First-principles data

one-shot HSE06 on r²SCAN+rVV10 orbitals and geometries gives an unsupported 3-cation-layer (010) slab cleaved from ferroelectric o-HfO<sub>2</sub> (Pca21) (without surface passivation, polar axis along [001]) (remark: not checked against measurements) an E(parent bulk) − E(monoclinic P21/c bulk) of 71.9 meV per cation.

LDA on r²SCAN+rVV10 geometries predicts that a T-phase (P42/nmc) ZrO<sub>2</sub> (110) film with 4 layers of metal ions and vacuum on both sides (3.6 x 3.6 x 5.2 Å reference cell for hkl, uncovered surfaces, symmetry kept fixed) (remark: not checked against measurements) has an E(parent bulk) − E(monoclinic P21/c bulk) of 54.7 meV per cation.

r²SCAN+rVV10 predicts that a free-standing (001) film of 2 cation layers cut from polar orthorhombic (Pca21) Hf0.5Zr0.5O2 (polar axis c, Hf and Zr in alternate planes, 1×2 cell, with 1 × (O²⁻ added on the positive face and O²⁻ taken off on the negative face) per 53 Å² cell, faces named by its polarization as cut) (remark: not checked against measurements) has an E(parent bulk) − E(monoclinic P21/c bulk) of 39.3 meV per cation.